Simulation summary

formula & space group & method & mass per unit volume [g/cm³] & mean NN distance [Å] & lattice parameter a [Å] & c-axis lattice parameter [Å] & mean distance d$_{avg}$ of the 12 nearest atoms from the Hg site [Å] \\
\hline
Hg$_{2}$GaBC$_{2}$ & P$\bar{6}$m2, hexagonal & DFT-PBEsol & 9.192 & 2.205 & 3.070 & 11.19 & 3.089 \\